Simulation summary

[DFT (r2SCAN)] Ti at the Σ11 (332)[1-10] symmetric tilt grain boundary in fcc Al, substituting for Al 3.8 Å from the boundary plane, one solute atom per 1.12 nm² (remark: this method missed its lab check; may depend on the cell's size): segregation energy from a substitutional site in bulk Al (negative if bound) = 0.03 eV